Ga1 Ni1 V1 (P63/mmc) was studied in rMS-RPBEl, where its calculated band gap equals 0.00 eV.